lithium monoarsenide (P4/mmm, no. 123); PET-MAD-S 1.6 (machine-learned potential); single-crystal elastic constant C44 4.89 GPa; Poisson's ratio from the Hill-averaged bulk and shear moduli 0.379
Al$_2$BiLuO$_6$ (R3, no. 146), (0001)-plane biaxial strain: -2.4%; PBEsol; direction-averaged hole mass m$_h$ (harmonic mean) 1.623 m_e
ordered Ge$_{0.5}$Sn$_{0.5}$O$_2$ (Cmmm, no. 65); PBE; ΔH$_f$ -1.58 eV atom⁻¹
CdMn$_3$Te$_4$ (P-3m1, no. 164), at 1.5 gigapascals; RPBE (remark: doubtful); N(E) within ~0.2 eV of E$_F$ 0.173 states/eV per atom; spin polarization near E$_F$ 11.95 %